Calculated properties

the reaction CH3CH2C* → CH3CHC* + H* on Si-terminated TaSi2(10-12); rev-vdW-DF2; length of the breaking C-H bond in the transition state 1.70 angstrom; absolute value of the transition-state imaginary frequency, frozen slab 786 cm-1; q_Bader(ads) at the TS -1.54 e; zero-point energy contribution to the forward activation barrier -0.17 eV
surface reaction SiCl2CH3_ads → CH3_ads + SiCl2_ads on tetragonal MoSi2(112), Si termination; harmonic transition-state theory on RPBE//rev-vdW-DF2 (remark: only an estimate, as no saddle converged); log10 k_fwd (s⁻¹) at 200 °C -1.6; log10 k_fwd (s⁻¹) at 300 °C 0.8; log10 k_fwd (s⁻¹) at 400 °C 2.5; log10 of the site-normalized backward rate constant in s⁻¹ at unit coverages, 300 °C 1.3
Si (silicon), nearest-neighbor Au_Si–C_Si pair, charge +1, Cs but nearly C3v symmetry, local vibrational mode: the highest of 2, mainly a stretch of Si-C; HSE06 at r2SCAN's lattice; ω_harm (64-site cell, 1 k-point) 693 cm-1
Ru at the Σ5 (310)[001] symmetric tilt grain boundary in fcc Cu, substituting for Cu, 4.95 solute atoms per nm²; r2SCAN + Landauer transport (remark: this method missed its lab check on pure metals' clean boundaries; what a magnetic solute adds depends strongly on the functional; the functionals differ on the solute's moment; may not be converged); spin-up specific resistance 0.860 fΩ m²; AR_↓ 1.74 fΩ m²
gaseous tris(methylcyclopentadienyl)yttrium (Y(MeCp)3), Y atom (bonded to 15 C), isolated, in vacuum; RPBE ΔSCF on r2SCAN+rVV10 geometries (remark: its lab check passed, but lacked some of these elements; less sure for a transition metal in a compound); core-level Y 3d5/2 binding-energy shift (relative to Y bonded to 15 C in gaseous YCp3) -0.30 eV
amorphous Ta36Si14N50 with one Ta atom replaced by Bi, site-averaged; PBEsol on r2SCAN geometries (remark: not checked against measurements; a learned potential made the glass; the glass settled further at some sites; only 1 site gave a value); site-substitution energy against elemental bulk Bi and Ta 4.19 eV
amorphous In-Ga oxide (In:Ga = 1:5), In atom (neighbours O at 2.09, 2.12, 2.17, 2.22, 2.24 and 2.32 Å; nearest metal Ga at 3.21 Å; 3.74 Å from the defect) at an O vacancy holding one H (charge 0; as H on metal; the missing O was bonded to 1 In and 2 Ga; nearest metals In at 1.9 Å, Ga at 2.0 Å, Ga at 2.3 Å, Ga at 3.2 Å and Ga at 3.6 Å); DFT-r2SCAN (remark: not checked against measurements; a learned potential made the glass; this method's Ga and In couplings were 30 to 70% too small in two measured radicals; the isotropic part lacks core polarization; this form is never the stable one in HSE06); isotropic hyperfine constant A_iso of ¹¹⁵In -22.6 MHz; ¹¹⁵In A-tensor principal value (smallest by absolute value) -22.2 MHz; intermediate-magnitude principal value of the ¹¹⁵In hyperfine tensor -22.5 MHz; principal value of A(¹¹⁵In) with the largest magnitude -23.1 MHz
the reactant complex of the gas-phase ligand exchange AlH(CH3)2 + BH3 → AlH2(CH3) + BH2CH3, singlet; ωB97X-D3(BJ); r(Al–C) of the scissile bond 1.94 angstrom; Mayer bond order of the Al–C bond broken in the reaction 1.13; r(B–H) of the scissile bond 1.28 angstrom; Mayer bond order of the B–H bond broken in the reaction 0.55; Al-H internuclear distance for the bond formed in going from reactants to products 1.77 angstrom; Mayer bond order of the Al–H bond formed in the reaction 0.41
reaction of H2O with Si(OH)3(OBF2) in water to give BF2(OH) and Si(OH)4, in pure water, 1 M undissociated molecules, continuum solvation only; r2SCAN-D4/SMD//B3LYP-D4 (remark: checked against only a few measurements); change in Gibbs energy on reaction at 25 °C -16.0 kJ mol⁻¹
*SiClI2 → *SiI2 + *Cl on the Ni/Si-terminated NiSi(111) facet; harmonic transition-state theory on optB88-vdW//rev-vdW-DF2 (remark: the same calculation in rev-vdW-DF2 missed its lab check on barriers; the surface itself rearranges; a bond is so stretched that an adsorbate may be little more than its pieces); log10 of the site-normalized backward rate constant in s⁻¹ at unit coverages, 300 °C 5.1
bare Ru(0001) surface, reaction Ta(NMe2)5 → Ta(NMe2)4* + NMe2* (Ta(NMe2)5 = pentakis(dimethylamido)tantalum) at a full inhibitor layer of aniline (bound by aniline → C6H6N* + ½ H2; 1.9 per nm²), less one molecule per cell,, 1.57 nm² periodic slab model; r2SCAN+rVV10 (remark: an unconfirmed saddle); length of the reacting Ta–N bond in the transition-state structure 3.53 angstrom; length of the reacting Ta–Ru bond in the transition-state structure 2.77 angstrom; length of the reacting N–Ru bond in the transition-state structure 2.06 angstrom
gas-phase dipolar dissociation e⁻ + Ni(N2) → N2⁺ + Ni⁻ + e⁻; r2SCAN-D4//ωB97X-D3(BJ) (remark: not checked against measurements); minimum energy thermochemically required for the reaction at 0 K 15.47 eV
CaPb3 (space group Pm-3m), r2SCAN structure; LAK + Boltzmann transport with a constant mean free path (remark: the same calculation in r2SCAN missed its lab check; the lattice has imaginary phonons at 295 K in one or more functionals); apparent carrier concentration from the magnitude of the mean Hall coefficient at 295 K 0.248 ×10²² cm⁻³; Hall mobility per nanometre of carrier mean free path (T = 295 K) 10.4 cm² V⁻¹ s⁻¹
wurtzite GaN doped with 25% B on the cation sites, 0 GPa, Ga36B12N48 quasirandom supercell, single configuration; r2SCAN+rVV10 (remark: this method missed its lab check); ordinary component of the high-frequency dielectric tensor, E ⊥ c 5.30; ε∞,∥ 5.54
the gas-phase dissociative ionization e⁻ + SnCl2(OH2) → SnCl2 + H2O⁺ + 2 e⁻; CCSD(T)//ωB97X-D3(BJ) (remark: not checked against measurements); minimum energy thermochemically required for the reaction at 0 K 13.16 eV
pristine Ir(111), Cl atom (bonded to Ta, and to Ir of the surface; one of 4 alike) of intact adsorbed TaCl5, surface coverage 0.98 nm⁻²; r2SCAN ΔSCF on r2SCAN+rVV10 geometries (remark: not checked against measurements); Cl 2p3/2 core-electron binding energy (CEBE) shift vs. isolated TaCl5 (Cl attached to Ta, 2.27 Å from the adjacent heavy atom), with the work function of the surface without adsorbate added -2.47 eV; initial-state part of the Cl 2p3/2 shift (relative to Cl bonded to Ta in gaseous TaCl5, 2.27 Å from its heavy neighbour, after adding the adsorbate-free surface's work function) 0.16 eV; final-state (screening) part of the Cl 2p3/2 shift (relative to Cl bonded to Ta in gaseous TaCl5, 2.27 Å from its heavy neighbour, after adding the adsorbate-free surface's work function) -2.63 eV
bare Mo(110) surface, reaction [C5H7O2]* + MoO2Br2 → Br* + [C5H7O2]MoO2Br* at a full inhibitor layer of acetylacetone (enol) (bound by Hacac → C5H7O2* + ½ H2; 3.3 per nm²), in-plane cell area 1.54 nm², pressure of the gas 10 Pa; transition-state theory on rev-vdW-DF2//r2SCAN+rVV10 (remark: not checked against measurements; from a constrained structure, not a true saddle; the adsorbed precursor is ionized, so this holds only at about one per cell; the product can fall back, so it assumes a further step that takes 1 s; the true top may be higher; with estimated vibrations); log10 of the site-normalized net reaction rate in s⁻¹ at 250 °C, with competing channels neglected -14.2; log10 of the site-normalized net reaction rate in s⁻¹ at 400 °C, with competing channels neglected -14.3; log10 of the site-normalized net reaction rate in s⁻¹ at 550 °C, with competing channels neglected -14.3
the gas-phase reaction Zn(OEt)2 + H2S → Zn(OEt)(SH) + EtOH; PBE0-D3(BJ) (remark: not checked against measurements; the reactants first form a complex; the barrier from the reactants' complex may be much higher); Δ‡H (one step, 298 K, from separated reactants) -29.6 kJ mol⁻¹; ΔS_act at 298 K, 1 bar (one step, reactants at infinite separation) -152 J/(mol K)
the reaction Ti(NH2)(Cp)* → TiCp(NH)* + H* on N/Ti-terminated TiN(100); r2SCAN+rVV10//rev-vdW-DF2 (remark: this method puts whole depositions too far uphill); reaction energy relative to isolated adsorbed species, without coadsorbate interactions 0.44 eV
a-In-Zn-O (cation ratio In:Zn = 1:2), O atom (of those within 4 Å) whose 1s level changes most at an O vacancy holding one H (charge -1; with two electrons trapped on metals); r2SCAN ΔSCF (remark: not checked against measurements; a learned potential made the glass; without the cell's charged background, about 0.2 eV higher per unit of positive charge; most sites may ionize in a larger cell; most sites are probably less stable than at charge +1); O 1s BE shift vs. the defect-free film's O mean (average of 4 sites) -0.07 eV; O 1s binding energy minus its mean over O atoms in the defect-free film, lowest of 4 sites -0.98 eV; O 1s core-level binding energy shift relative to the O average in the defect-free film (maximum over 4 sites) 0.36 eV
(101) face of alpha-cristobalite SiO2 carrying 4.9 hydroxyls per square nanometre as single silanols, O atom (in C6H18HfMgN3O; bonded to Hf and Mg; accepting an H bond from O) of the adsorbed product of the step Mg-O-H* + Hf(NMe2)4 → Mg-O-Hf(NMe2)3* + HNMe2 (earlier: MgCp2 binds at O-H and loses Cp as CpH, then H2O replaces the grafted group's Cp with OH, releasing CpH), surface coverage 0.61 nm⁻²; r2SCAN+rVV10 (remark: the product may have lower forms); length of the O–Hf bond 1.89 angstrom; length of the O–Mg bond 1.95 angstrom; d(H···A) of the H-bond accepted from O 1.55 angstrom; perpendicular height above the outermost heavy atom of the adsorbate-free substrate 1.4 angstrom
Al (fcc)/WSi2 (C11b) interface in the (111)/(110) orientation, layers listed bottom to top, 7:3 commensurate supercell, up to 2.6% strain, close-packed directions misaligned by 19° between successive crystals; DFT-r2SCAN (remark: this method missed its lab check; an idealized interface); work of adhesion between the lower Al and the upper WSi2 2.42 J m⁻²
GaN (gallium(III) nitride) (space group P63mc), O replacing N at a screw-type threading dislocation with a c-type Burgers vector, b = [0001], line direction [0001], lowest-energy core found, one defect every 10.4 Å along the line; dielectric-dependent r2SCAN hybrid on r2SCAN geometries (remark: the same calculation in r2SCAN missed its lab check in Si); binding energy to the dislocation in charge state +1 (positive = attractive) 1.32 eV
gaseous NbBr4, name: niobium tetrabromide; ωB97X-D3(BJ); Hirshfeld partial charge on niobium 0.55 e; per-atom Br Hirshfeld charge -0.14 e; Nb Hirshfeld spin population 0.79; Hirshfeld spin population ρ_spin of each Br 0.05